According to PBEsol on HSE06 geometries, a C atom occupying a Si lattice site complexed with a Ge atom occupying a Si lattice site in low quartz (SiO2) (charge +1, spin 1/2, about C1 symmetry, nucleus: C with 3 O at 1.27 to 1.28 Å, part of the defect, 2.48 Å from the atom with the most spin) has an isotropic ¹³C hyperfine coupling a of -0.11 MHz, an axial ¹³C hyperfine coupling b (A∥ = a + 2b) of 0.90 MHz and a net spin on the atom (in its Voronoi cell) of -0.002 electrons. According to r2SCAN on HSE06 geometries, interstitial W in 4H-SiC (P63mc) (4H polytype, charge +3, spin 1/2, about Cs symmetry, nucleus: C with 4 Si at 1.89 to 2.04 Å and 1 W at 2.17 Å, 2.17 Å from the atom with the most spin, mean of 2 alike) (remark: in a test radical the isotropic part was over 25% off the all-electron value) has an isotropic ¹³C hyperfine coupling a of 6.31 MHz and an axial ¹³C hyperfine coupling b (A∥ = a + 2b) of 5.71 MHz. According to DD-PBE0 on HSE06 geometries, F on a lattice site in C (Fd-3m) (charge -2, spin 1/2, about Cs symmetry, nucleus: C with 3 C at 1.45 to 1.46 Å, 2.95 Å from the atom with the most spin, mean of 2 alike) has an isotropic ¹³C hyperfine coupling a of 25.5 MHz, an axial ¹³C hyperfine coupling b (A∥ = a + 2b) of 12.0 MHz and a net spin on the atom (in its Voronoi cell) of 0.097 electrons. At the DD-PBE0 on HSE06 geometries level, C on N's site in Si2N2O (Cmc21) (charge 0, spin 1/2, about C1 symmetry, nucleus: C with 3 Si at 1.80 to 1.81 Å, part of the defect and with the most spin) shows an isotropic ¹³C hyperfine coupling a of 60.1 MHz, an axial ¹³C hyperfine coupling b (A∥ = a + 2b) of 67.4 MHz and a net spin on the atom (in its Voronoi cell) of 0.806 electrons. At the r2SCAN on HSE06 geometries level, a C atom occupying an O lattice site complexed with a N atom occupying an O lattice site in monoclinic HfO2 (charge +2, spin 1/2, on the O site with 3 Hf at a mean 2.08 Å and the O site with 3 Hf at a mean 2.08 Å, about C1 symmetry, nucleus: C with 1 N at 1.24 Å and 2 Hf at 2.27 to 2.38 Å, part of the defect and with the most spin) (remark: in a test radical the isotropic part was over 25% off the all-electron value) shows an isotropic ¹³C hyperfine coupling a of 43.3 MHz and an axial ¹³C hyperfine coupling b (A∥ = a + 2b) of 42.0 MHz. At the HSE level, C on O's site in HfZrO4 (Pc) (polar orthorhombic phase, Hf and Zr in alternate (001) planes, charge +1, spin 1/2, on the O site with 2 Hf and 2 Zr at a mean 2.19 Å, about C1 symmetry, nucleus: C with 1 O at 1.43 Å, 2 Zr at 2.23 to 2.26 Å and 2 Hf at 2.36 to 2.53 Å, part of the defect and with the most spin) (remark: this charge is never the stable one) shows an isotropic ¹³C hyperfine coupling a of 54.4 MHz, an axial ¹³C hyperfine coupling b (A∥ = a + 2b) of 62.3 MHz, a net spin on the atom (in its Voronoi cell) of 0.644 electrons, a net s spin on the atom (in its PAW sphere) of 0.019 electrons and a net p spin on the atom (in its PAW sphere) of 0.336 electrons. At the PBEsol on HSE06 geometries level, C on N's site next to P on Si's site in beta-Si3N4 (P63/m) (charge -1, spin 1/2, on the N site with 3 Si at a mean 1.74 Å, about Cs symmetry, nucleus: C with 1 P at 1.71 Å and 2 Si at 1.78 Å, part of the defect, 1.71 Å from the atom with the most spin) (remark: this charge is never the stable one) shows an isotropic ¹³C hyperfine coupling a of -4.23 MHz, an axial ¹³C hyperfine coupling b (A∥ = a + 2b) of 2.19 MHz and a net spin on the atom (in its Voronoi cell) of 0.025 electrons.